DFT results

an optimally tuned hybrid (PBE-based) predicts that chalcopyrite-type GeP2Zn has a tuned short-range Hartree–Fock exchange fraction of 21.4 % and a spread of the WF selected for tuning of 1.93 Å².
an optimally tuned hybrid (PBE-based) predicts that MgHgO2 (R-3m) has a tuned short-range Hartree–Fock exchange fraction of 25.1 % and a spread of the WF selected for tuning of 0.93 Å².
r²SCAN gives triclinic Bi17CoO36Y6 (P1) a mass density of 7.59 g/cm³, an energy above the convex hull of competing phases of 95 meV atom⁻¹ and an E_coh of 4.70 eV atom⁻¹.
RPBE gives the (103) surface of tetragonal IrMnNdSi2 (P4/nmm) (slab: large) a RPBE adsorption energy of O of -1.303 eV.
r²SCAN predicts that the (10-10) surface of hexagonal GaNbTi (P63/mmc) has a vacuum work function of 4.0 eV.
r²SCAN gives Mg5Ni9P7 (P-6) (remark: −2.07 eV on another face) an E_ad of F using r²SCAN of -2.348 eV.
r²SCAN predicts that the (130) surface of Sr4ZnO5 (I4) has a VBM depth below vacuum of 3.8 eV.
GGA-PBEsol predicts that AlB2-type B2Nb (P6/mmm) has a mass density of 6.97 g/cm³, an energy above the convex hull of competing phases of -22 meV atom⁻¹ and a density of states at the Fermi level of 0.33 per eV per atom. In the lab, it shows a density of 6.97 g/cm³ (hexagonal).
r²SCAN predicts that the (102) surface of tetragonal AgGaSe4Zn2 (I-42m) (remark: on (102), C next to Ga, H to Se) has a kinetic barrier to dissociation of surface-bound CH4 with the r2SCAN meta-GGA of 1.76 eV, a ΔE‡_diss from CH4(g) (r²SCAN) of 1.663 eV, a final-state energy for CH4 dissociation onto adjacent sites (r2SCAN) of 0.49 eV and an energy of the CH4 dissociation transition state with the r2SCAN functional of 1.66 eV.
r²SCAN+rVV10 predicts that Nb5Te2 (I4/mmm) (metal: Li) has a reduction limit V_red (vs. Li) of 1.24 V and a Li capacity of the first reduction step of 149 mAh/g.
r²SCAN (on a learned potential's structures, which DFT didn't relax again where its forces were small, with any size correction from that potential's own relaxations) gives α-O3SiSr (ion: H, by: interstitial, directions: 1) a hydrogen interstitial migration energy along the most favorable pathway of 0.56 eV.
r²SCAN+rVV10 predicts that a neutral Te vacancy defect in orthorhombic InScTe3 (Cmc21) (μ_Te at the Te-rich limit) has a ΔE_f of 1.9 eV.
HSEsol predicts that trigonal CaF6LuNa (P3) has a calculated E_gap of 9.8 eV.
r²SCAN gives La2Pt3Si (Pmc21) a shear elastic modulus of 29 GPa and an elastic modulus of 80 GPa.
r²SCAN+U predicts that orthorhombic LiNiO4Sn (Imma) has a mass density of 5.36 g/cm³ and an energy above the convex hull of competing phases of 40 meV atom⁻¹.
HSE predicts that hexagonal Mg2Mn3O8 (P63mc) has a mass density of 4.31 g/cm³ and an energy above the convex hull of competing phases of 21 meV atom⁻¹.
r²SCAN predicts that monoclinic Cr3Rh7 (C2/m) has a mass density of 10.72 g/cm³, an energy above the convex hull of competing phases of 11 meV atom⁻¹, an E_coh of 5.00 eV atom⁻¹ and a density of states at the Fermi level of 0.90 per eV per atom.
r²SCAN gives orthorhombic AuBiNa2 (Cmcm) a volume per atom of 27 Å^3/atom.
the study of adsorption in the RPA (on RPBE's orbitals and structures) gives the (001) surface of orthorhombic AsCa3P2Pd2 (Cmcm) an energy of on-top H relative to its most favourable other adsorption site in the random phase approximation of 0.45 eV.
r²SCAN gives monoclinic Nb2SSe2 (P21/m) a magnetization M of 0.0 μ_B/atom.
r²SCAN predicts that the (001) surface of tetragonal Hf4N4Zr (I4/m) (remark: on (001), with the saddle 0.61 eV below the gas) has a ΔE‡_diss from H2O(g) (r²SCAN) of 0.00 eV.
r²SCAN gives hexagonal BiSc4Te3 (P63/mmc) a shear elastic modulus of 38 GPa and an elastic modulus of 96 GPa.
r²SCAN predicts that the (110) surface of orthorhombic Al2BaCu3 (Cmmm) has a surface energy per unit area of 0.8 J/m2.
B3LYP predicts that monoclinic AsO15Zn16 (Cm) has a largest local moment of 0.26 μ_B, a μ_0M_s of 0.00 T and a FM stabilisation energy against the most favourable competing order of -2 meV per magnetic atom.